Computed values

lateral Sn diffusion within the coincidence-lattice interface of Ir(111) on Ti-terminated TiN(111), 16:13 lattice match, 13.9° rotation, strains of 0.8% and 0.8% in TiN; RPBE (remark: the same calculation in r2SCAN missed its lab check; an idealized interface; metastable, as the host can rebuild around the defect); segregation energy from the energetically most favorable site in bulk iridium (negative if exothermic): -0.37 eV
interfacial diffusion of S at the Ir(111)/TaN(0001) coincidence interface with N-terminated WC-type TaN, 16:13 lattice match, 13.9° rotation, strains of 2.7% and 2.7% in TaN; RPBE (remark: the same calculation in r2SCAN missed its lab check; an idealized interface); segregation energy from the energetically most favorable site in bulk iridium (negative if exothermic): -2.28 eV
Ti diffusion along the coincidence interface of Ir(111) with O-terminated α-quartz SiO2(0001), matched at 13:4 surface cells, rotated by 13.9°, SiO2 strained by -0.4% and -0.4%; RPBE (remark: the same calculation in r2SCAN missed its lab check; an idealized interface); segregation energy from the energetically most favorable site in bulk iridium (negative if exothermic): -2.36 eV